Computed values

Task: estimate the DFT-r2SCAN result for ordered Sn₀.₂₅Si₀.₂₅Ge₀.₅ [P4̄m2] (under biaxial strain of -0.75% in the (001) plane).
Answer: strain along the (001) plane normal 0.552 %

Task: estimate the DFT-HSE06 result for Cu₃AgCl₄ [I4̄2m] (under biaxial strain of +0.8% in the (001) plane).
Answer: strain along the (001) plane normal -1.338 %

Task: estimate the DFT-HSE06 result for Ga₃BP₄ [P4̄m2] (under biaxial strain of +2.25% in the (001) plane).
Answer: strain along the (001) plane normal -1.645 %

Q: What does DFT-r2SCAN give for Sc₂Te [I4/mmm] (under biaxial strain of -3% in the (001) plane)?
A: The strain along the (001) plane normal is 2.239 %.

Q: What does DFT-r2SCAN give for tetragonal HfO₂ (under biaxial strain of -2.4% in the (001) plane)?
A: The strain along the (001) plane normal is 1.201 %.

Q: What does DFT-r2SCAN give for CaPtAs₂O₈ [C2/m] (under biaxial strain of +1% in the (001) plane)?
A: The strain along the (001) plane normal is -0.963 %.

Task: estimate the DFT-r2SCAN result for GaAl2P3 [I-4m2] (+1% biaxial strain in the (001) plane).
Answer: strain along the (001) plane normal -0.943 %

Q: What does DFT-r2SCAN give for Fe₂PtPd [P4/mmm] (under biaxial strain of +0.8% in the (001) plane)?
A: The strain along the (001) plane normal is -0.790 %.

Q: What does DFT-r2SCAN give for Nb₄N₅ [I4/m] (under biaxial strain of +0.8% in the (001) plane)?
A: The strain along the (001) plane normal is -0.370 %.

Q: What does DFT-r2SCAN give for InAl2NAs2 [I-4m2] (+2% biaxial strain in the (001) plane)?
A: The strain along the (001) plane normal is -2.508 %.

Q: What does DFT-HSE06 give for Cs₂KMoBrF₅ [I4mm] (under biaxial strain of -1.5% in the (001) plane)?
A: The strain along the (001) plane normal is 3.198 %.

Task: estimate the DFT-r2SCAN result for LiGaSeS [I2₁2₁2₁] (under biaxial strain of -1.5% in the (001) plane).
Answer: strain along the (001) plane normal 1.816 %

Q: What does DFT-PBEsol give for InBi [P4/nmm] (under biaxial strain of +2.4% in the (001) plane)?
A: The strain along the (001) plane normal is -3.859 %.

Task: estimate the DFT-HSE06 result for AgCd2GaTe4 [I-42m] (-0.5% biaxial strain in the (001) plane).
Answer: strain along the (001) plane normal 0.635 %

Task: estimate the DFT-r2SCAN result for ordered TiPtGe₀.₅Si₀.₅ [P4̄m2] (under biaxial strain of +2.4% in the (001) plane).
Answer: strain along the (001) plane normal -2.688 %

Q: What does DFT-r2SCAN give for MgZn₂O₃ [I4/mmm] (under biaxial strain of +1.5% in the (001) plane)?
A: The strain along the (001) plane normal is -1.397 %.

Task: estimate the DFT-PBEsol result for TiGeO₄ [I4̄m2] (under biaxial strain of -2.4% in the (001) plane).
Answer: strain along the (001) plane normal 2.986 %

Task: estimate the DFT-r2SCAN result for TiZn2Si [P4/mmm] (+1% biaxial strain in the (001) plane).
Answer: strain along the (001) plane normal -0.576 %

Q: What does DFT-r2SCAN give for Fe₆ZnGe [P4/mmm] (under biaxial strain of +0.8% in the (001) plane)?
A: The strain along the (001) plane normal is -1.119 %.

Task: estimate the DFT-r2SCAN result for MgPtPd₂ [P4/mmm] (under biaxial strain of +1% in the (001) plane).
Answer: strain along the (001) plane normal -1.447 %

Task: estimate the DFT-HSE06 result for NaAgGa2Te4 [I-4] (-1.5% biaxial strain in the (001) plane).
Answer: strain along the (001) plane normal 2.229 %

Q: What does DFT-r2SCAN give for Ba₂SrRuO₆ [I4/m] (under biaxial strain of -0.5% in the (001) plane) (remark: not the ground state)?
A: The strain along the (001) plane normal is 0.384 %.

Q: What does DFT-r2SCAN give for ZnSiN2 [I-42d] (-1% biaxial strain in the (001) plane)?
A: The strain along the (001) plane normal is 1.080 %.

Task: estimate the DFT-r2SCAN result for LiCa2PSe [P4/mmm] (-4.5% biaxial strain in the (001) plane).
Answer: strain along the (001) plane normal 0.406 %